First-principles data

Calculations on Al2 B3 N4 P1 [Imm2] with TASK (remark: doubtful) yield a hole effective mass mh* harmonically averaged over directions of 0.384 m_e.